Calculated properties

O vacancy in the near-interface region of SiO$_{2}$ on strained Si$_{0.5}$Ge$_{0.5}$(001) (matched to Si), 5.7 Å into the amorphous SiO2 from interface 1, total charge 0, reaction: Si-Si + a free H atom → Si• + H-Si, or a bridge of H by r²SCAN+rVV10 (remark: one path at one site in one model; not checked against measurements) => transition-state energy referenced to the bare neutral site and an isolated H atom -0.15 eV, E$_{final}$ (ref. neutral site + isolated H atom) -1.81 eV